DFT-LDA gives Ca₃Mg₂Ag(110) (space group P4/mmm, No. 123) (7.9 Å thin film) (remark: doubtful: it includes the strain energy of another functional's geometry) a surface formation energy of 0.79 J/m2.
SCAN+rVV10 gives the (10-10) surface of ScNi3Ga2 (space group P63/mmc) (7.0 Å film) (remark: doubtful: it includes the strain energy of another functional's geometry) a surface formation energy of 2.27 J/m2.
DFT-LDA predicts that the (311) surface of Ta (space group Im-3m) (4.5 Å film) (remark: doubtful: it includes the strain energy of another functional's geometry) has a surface formation energy of 2.98 J/m2. As measured, Ta (bcc, Im-3m) has a mean surface energy of 2.8 J/m².
MACE-MPA-0 (machine-learned potential) gives the (100) surface of ThCuAsO (space group P4/nmm) (5.9 Å film) a surface formation energy of 1.23 J/m2.
DFT (PBEsol) gives the (010) surface of Sr3In4Ge2 (space group C2/m) (9.2 Å film) a surface formation energy of 0.77 J/m2.
r²SCAN+SOC predicts that Ta₅W₄Ru(110) (space group P4/mmm, No. 123) (9.0 Å thin film) (remark: doubtful: it includes the strain energy of another functional's geometry) has a surface formation energy of 3.09 J/m2.
r2SCAN meta-GGA predicts that V₃Rh₇(100) (space group C2/m, No. 12) (13.3 Å thin film) has a surface formation energy of 2.65 J/m2.
DFT (PBEsol) predicts that the (100) surface of LaRh2Si2N (space group I4/mmm) (4.0 Å film) has a surface formation energy of 1.76 J/m2.